Computed values

According to RPBE//r2SCAN+rVV10, the ligand transfer F* + BCl3 → Cl* + BFCl2, which hands Cl to a top Sc atom (originally bonded to 5 F) on ScF3(100) surface at its five-coordinated site (surface area of 1.62 nm² per cell) (remark: not checked against measurements) has an E_ads before reaction (negative = bound) of -0.01 eV, a net reaction energy including product desorption, relative to the separated reactants of -0.22 eV, a reaction energy before product desorption, relative to the separated reactants of -0.43 eV and an energy to desorb the gaseous product of 0.22 eV.
According to r2SCAN+rVV10, an initially uncovered monoclinic-phase HfO2 (-111) facet following adsorption of 6.9 HCl per square nanometre (surface area of 1.31 nm² per cell) (remark: a rebuilt layer, which a real surface needn't reach) has a mean Bader charge of added H bonded to 1 O of 0.63 e and a mean H-O bond distance for added H coordinated to 1 O of 0.990 Å.
According to LAK on r2SCAN geometries, an H atom (neighbours Zn at 1.73 Å (which has 4 O), Zn at 1.80 Å (4 O); nearest O at 2.47 and 2.67 Å) at interstitial H (charge 0; as H on metal; nearest metals Zn at 1.7 Å, Zn at 1.8 Å, Zn at 3.0 Å, Zn at 3.2 Å and Zn at 3.3 Å) in amorphous oxide of Ga and Zn in the atomic ratio 1:5 (remark: a learned potential made the glass; this form is never the stable one in HSE06) has an A_iso(¹H) of 567 MHz, a ¹H hyperfine coupling tensor principal component (smallest in magnitude) of 566 MHz, a principal ¹H hyperfine coupling constant of intermediate magnitude of 567 MHz and a ¹H hyperfine interaction along the principal axis of strongest coupling of 568 MHz.
According to ωB97X-D3(BJ), the gas-phase reaction between MoF6 and atomic H yielding MoF5 and HF by abstraction has a partial atomic charge (Hirshfeld) on Mo in product 1 of 1.08 e, a length of the newly formed H–F bond in the second product of 0.93 Å and a Mayer bond index for the H-F bond formed in the second product of 0.97.
At the RPBE level, V (Im-3m) (remark: not checked against measurements) shows a ρ₀λ figure of merit in the constant-mean-free-path approximation of 3.59 ×10⁻¹⁶ Ω m².
According to HSE06, N on O's site in amorphous Ga-Zn oxide (Ga:Zn = 1:2) (at an O site originally bonded to Zn at 1.95 Å, Zn at 1.97 Å, Zn at 2.00 Å, Zn at 2.02 Å, Fermi level at the conduction band minimum, against ½N2 and ½O2) (remark: a learned potential made the glass; not checked against measurements, and a related check on crystals missed; a single hole may be bound too weakly; one site in one model) has a charged-state formation energy (q = 0) of 4.42 eV.
At the r²SCAN level, polar orthorhombic (Pca21) ZrO2 ((001) film at -3% biaxial strain, uniform polarization reversal through the tetragonal structure) (remark: not checked against measurements) shows a ΔE_sw (switching barrier) of 48.1 meV per formula unit and a half of the polarisation reversal 2P_s along the c-axis of 62.9 μC/cm2.
At the B3LYP-D4/C-PCM level, the first intermediate in the aqueous cleavage of the Si-Si bond of SiH2(OH)-Si(OH)3 (a cluster model of silicon) by F⁻ (3 further explicit waters, etchant at 1 mol/L, associative path; at this point: adduct) shows an internuclear distance of the scissile Si–Si bond to the leaving group of 2.356 Å, a new-bond length d(Si–F) of 2.113 Å and an angle subtended at the central atom by the added group and the leaving group of 83 deg.
According to CCSD(T)//PBE0-D3(BJ), the gas-phase reaction [WO2Cl2]2 → 2 WO2Cl2 (remark: not checked against measurements) has a dissociation enthalpy ΔH at 298 K of 48.0 kJ/mol.
According to HSE06 ΔSCF on r2SCAN geometries, a Ga–Al defect pair (Ga_i–Al_Ga) in β-Ga2O3 (C2/m) (charge +3, on the Ga site with 4 O at 1.84 to 1.87 Å, atom: Al with 6 O at 1.79 to 2.14 Å and 1 Ga at 2.49 Å, part of the defect) (remark: such values missed their lab check, which had only other elements) has an Al 2p core-level binding energy shift relative to substitutional Al on the Ga site in charge state 0 of 1.12 eV.
At the RPBE//rev-vdW-DF2 level, dissociation of adsorbed Mo(OH)Cl4 into MoOCl4* and H* on Si-terminated t-MoSi2(112) (tetragonal) (remark: this method puts whole depositions too far uphill; the surface itself rearranges) shows a reaction energy with each species adsorbed separately of -0.22 eV.
According to r2SCAN+rVV10, the reaction Al-O + NH3 → Al-NH2 + H-O of one molecule with one Al-O bond in amorphous Zr2Al2O7 network (at one 1.83 Å bond picked for a low transition state, with the attacked Al bonded to 5 O, and the leaving O to 2 Al and 1 Zr at angles of 111° and 127° to the bond, at the transition state) (remark: a learned potential made the glass; other bonds change too; the attacked bond doesn't fully break) has a Bader charge on the attacked Al atom of 2.50 e, a net Bader charge on the departing O of -1.51 e, a Bader charge of the molecule-derived N of -1.56 e and a partial charge (Bader) on the transferred H of 0.60 e.